DFT results

At the DFT (LDA) level, Ge$_{2}$As$_{2}$Te$_{5}$ (P-3m1) (-2.4% biaxial strain in the (10-10) plane) shows a volume of 25.3 Å³ per atom.
According to DFT (LDA), NbMoPt$_{6}$Zn$_{4}$ (I4/mmm) has a theoretical band gap of 0.00 eV.